When the In_Sn defect in CuNiSn₂ in P-3m1 (substitution level 1/18) is calculated with HISS, the electronic DOS in a window of about ±0.4 eV centered on the Fermi energy is 0.277 states/eV per atom.

We ran mBEEF on the (0001) surface of Co2Ga2Sn in P-3m1 (9.7 Å film) and found that its work function is 4.83 eV.

We ran GGA-PBEsol on CoFe₃NiPt(110) surface in P4mm (5.6-Å-thick slab) and found that its electronic DOS in a window of about ±0.2 eV centered on the Fermi energy is 0.905 states/eV per atom and its maximum local spin moment is 3.040 Bohr magnetons.

When the neutral v_P defect (site 5 of 7) in Al₂Ga₆NP₇ in Pm (32-site supercell) is calculated with rMS-RPBEl (remark: doubtful), the net spin magnetization integrated over the cell is 0.332 Bohr magnetons and the maximum local spin moment is 0.068 Bohr magnetons.

When a thin film exposing the (11-20) face of AgBaSi (roughly 11 angstroms thick, using the ordered phase's crystallographic axes, outermost silver atoms replaced by copper) is calculated with vdW-DF3-opt1, the theoretical band gap E_g is 0.00 eV.

When the neutral v_Lu defect in Bi₂Cs₂Lu₂S in I4/mmm (35-site supercell) is calculated with r2SCAN+SOC, the electronic DOS in a window of about ±0.4 eV centered on the Fermi energy is 0.284 states/eV per atom.

When the Al_B defect (site 1 of 2) in B₄Ga₃P₇ in I-4m2 (with 12.5% aluminum) is calculated with optB88-vdW, the theoretical largest spacing between adjacent energy levels near the Fermi level is 0.477 eV and the theoretical energy of the lowest unoccupied state relative to the highest occupied state is 0.477 eV.

We ran SOGGA11 on the neutral Va_Zr defect in O₄VZr in P2/c (24-atom supercell, referenced to the pure elements) (remark: doubtful: it includes the strain energy of another functional's geometry) and found that its defect formation energy is 5.71 eV.

We ran GGA-PBEsol on the Mn_Fe defect in FeS₆Ta₃ in P6₃22 (substitution level 1/4) and found that its substitutional energy is -0.17 eV.

When the Pb_Sn defect (4-fold site) in Mg₂Sn₂Sr in Cmme (substitution level 1/12) is calculated with PET-OMAD-S (machine-learned potential), the substitutional energy is 0.24 eV.

When AuLaOS in Cmme is calculated with TASK, the theoretical largest spacing between adjacent energy levels near the Fermi level is 1.804 eV and the theoretical energy of the lowest unoccupied state relative to the highest occupied state is 1.804 eV.

When Y3RuAu2 in P4/mmm is calculated with GGA-PBEsol, the V/N is 21.1 Å³ per atom.